Simulation summary

formula & symmetry & case & method & remark & surface formation energy [J/m^2] \\
\hline
(110)-oriented Ta$_5$RhPt$_4$ surface & #123 & 7.9 Å thick film & AM05 & doubtful: it includes the strain energy of another functional's geometry & 3.07 \\
(010)-oriented Ta$_2$NbW$_3$ surface & #65 & 13.6 Å thick film & MACE-MPA-0 (machine-learned potential) & - & 2.86 \\
(110)-oriented RbNa$_2$Bi surface & #225 & 14.1 Å thick film & PET-MAD-S 1.6 (machine-learned potential) & - & 0.32 \\
(100)-oriented orthorhombic lithium thioindate surface & - & 6.9 Å thick film & HSE06 hybrid DFT & - & 0.50 \\
(10-11)-oriented InCrO$_3$ surface & #148 & 8.6 Å thick film & HISS & doubtful: it includes the strain energy of another functional's geometry & 2.40 \\
Nb7Mo & I4/mmm & (100) surface, 9.2 Å film & DFT (PBEsol) & - & 2.39 \\
(010)-oriented BaHOBr surface & #62 & 10.8 Å thick film & r2SCAN meta-GGA & - & 0.36 \\
ytterbium(II) bromide (YbBr$_2$) & #60 & (110) facet, 10.1 Å thick film & r2SCAN meta-GGA & - & 0.23 \\
(010)-oriented GaAl$_2$Sb$_3$ surface & #9 & 19.5 Å thick film & r2SCAN meta-GGA & - & 0.61 \\
(11-20)-oriented PdAuSnBi surface & #156 & 8.6 Å thick film & BLYP & doubtful: it includes the strain energy of another functional's geometry & 0.46 \\
(100)-oriented Ba$_2$HgAsBi surface & #36 & 9.6 Å thick film & DFT (PBEsol) & - & 0.62 \\
(111)-oriented SrTl$_3$ surface & #221 & 16.9 Å thick film & HSE06 hybrid DFT & doubtful: it includes the strain energy of another functional's geometry & 0.40 \\